## BaIr4In6 in I-42m, (100) surface, 10.5 Å film
optB88-vdW results
density of states within about 0.2 eV of the Fermi level: 0.680 states/eV per atom

## HfTa2VC3 in R3m, neutral Ta vacancy (site 1 of 2), 28-atom cell, from the pure elements
PBEsol results
formation energy: 4.65 eV

## 2H-VS2 in P63/mmc, Sc substituting for V, 1 in 8
r2SCAN+D3(BJ) results
substitution energy: 0.00 eV

## tetragonal Nb7 Ru1 in I4/mmm, No. 139
r2SCAN+D3(BJ)+SOC results
density of states within about 0.4 eV of the Fermi level: 0.860 states/eV per atom

## tetragonal Ca1 Ge3 Mg4 in P4/mmm, No. 123
rev-vdW-DF2 results
density of states within about 0.4 eV of the Fermi level: 0.188 states/eV per atom

## monoclinic Al7 As5 In1 P3 in Cm, No. 8, neutral missing P atom (v_P) (next to 2 Al and 2 In), simulation box of 48 atoms
SOGGA results
calculated widest gap near the Fermi level: 0.826 eV
calculated gap between filled and empty levels: 0.000 eV

## rhombohedral Li2 O6 Te1 Ti1 in R3, No. 146, Zn-for-Li substitution (Zn_Li) (3-fold site), 1 in every 8 substituted
SevenNet-l3i5+D3(BJ) (machine-learned potential) results
substitution energy: 1.70 eV

## tetragonal Al2 Ni1 Pt1 in I-4m2, No. 119, neutral antisite Al on the Pt sublattice (Al_Pt), 36-atom supercell, elemental reference states
PET-OMat-S (machine-learned potential) results
formation energy: 1.62 eV